Calculated properties

## In$_2$SY$_2$ (R-3m)
vdW-DF2 results
ΔE$_f$: -0.95 eV atom⁻¹